DFT results

According to ωB97M-V//PBE0-D3(BJ), gaseous MgCl has a ground-state spin multiplicity of 2.

According to ωB97M-V//ωB97X-D3(BJ), gaseous CoBr⁺ (cation of: cobalt monobromide) has a spin multiplicity of the ground state of 4.